Calculations on rock-salt HgTe (Fm-3m) with DFT (PBE) yield a density of states at the Fermi level of 0.638 states/eV per atom and a mean Fermi velocity of 7.536 10⁵ m/s.
Calculations on L12 InPt3 (Pm-3m) ((111) in-plane biaxial strain of +1.6%, no out-of-plane cell relaxation) with DFT-LDA yield a density of states at the Fermi level of 0.821 states/eV per atom, a mean Fermi velocity of 3.806 10⁵ m/s, an energy relative to the unstrained cell of 13.05 meV/atom and a mean in-plane stress, positive in tension of 7.934 GPa.
With SCAN, we obtain for InAgPdRe (F-43m) (under 4 GPa) a density of states at the Fermi level of 0.406 states/eV per atom, a mean Fermi velocity of 5.727 10⁵ m/s, a spin polarisation near the Fermi level of 19.06 % and a largest spin moment on one atom of 2.162 μB.
Calculations on α-Ta with DFT (PBE) yield a density of states at the Fermi level of 1.310 states/eV per atom and a mean Fermi velocity of 6.081 10⁵ m/s.
With DFT (PBEsol), we obtain for Ag4Cd3Sc (Im-3m) a density of states at the Fermi level of 0.511 states/eV per atom.
With DFT (PBEsol), we obtain for TiMoS4 (P-6m2) (at 6 GPa) a density of states at the Fermi level of 0.299 states/eV per atom.
With DFT-LDA, we obtain for L11 CuNi (under 4 GPa) a density of states at the Fermi level of 0.754 states/eV per atom and a mean Fermi velocity of 3.986 10⁵ m/s.
With DFT (PBE), we obtain for GaLi2 (P-62m) (in the Ag2Ga lattice) a density of states at the Fermi level of 0.397 states/eV per atom.
With DFT (PBEsol), we obtain for Gd2Au2GaP (P-6m2) (at 4 GPa) a density of states at the Fermi level of 0.591 states/eV per atom, a spin polarisation near the Fermi level of 18.69 % and a largest spin moment on one atom of 6.967 μB.
Calculations on RuNiGa2 (P4/mmm) (+3% shear strain between [100] and [001]) with revPBE yield a density of states at the Fermi level of 0.361 states/eV per atom, a mean Fermi velocity of 5.296 10⁵ m/s, an energy relative to the unstrained cell of 3.293 meV/atom and a shear stress of 2.401 GPa.
Calculations on Sn2Ag3Au3 (Pm) (in the Au3Cu3Sn2 lattice) with DFT (PBEsol) yield a density of states at the Fermi level of 0.241 states/eV per atom.
With DFT (PBE), we obtain for Ni2PAs (C2/m) (under 6 GPa) a density of states at the Fermi level of 0.421 states/eV per atom.
Calculations on rock salt NbC with optB86b-vdW yield a density of states at the Fermi level of 0.373 states/eV per atom and a mean Fermi velocity of 8.021 10⁵ m/s.
Calculations on theta-TaN (P-6m2) with DFT-LDA yield a density of states at the Fermi level of 0.034 states/eV per atom.
With DFT (r2SCAN), we obtain for Ti2S3O (Amm2) a density of states at the Fermi level of 0.064 states/eV per atom.
Calculations on SnGeTe2 (Pmn21) (under 2 GPa) with DFT-LDA yield a density of states at the Fermi level of 0.067 states/eV per atom.